Simulation summary

compound & symmetry & system & theory & remark & result \\
\hline
2H-tungsten(IV) sulfide & - & Al on the W site & r2SCAN+rVV10 & - & distance from the Al atom to its nearest neighbour, S (charge -3) 2.38 Å; displacement of the Al atom from the lattice site (charge -3) 0.01 Å \\
1T-hafnium(IV) sulfide & - & Al on the Hf site & r2SCAN+rVV10 & this charge state isn't settled & distance from the Al atom to its nearest neighbour, S (charge 0) 2.39 Å; displacement of the Al atom from the lattice site (charge 0) 0.16 Å \\
2H-moly disulfide & P63/mmc & Al on the Mo site & HSE06 & - & distance from the Al atom to its nearest neighbour, S (charge 0) 2.39 Å; displacement of the Al atom from the lattice site (charge 0) 0.02 Å; distance from the Al atom to its nearest neighbour, S (charge -2) 2.37 Å; displacement of the Al atom from the lattice site (charge -2) 0.02 Å \\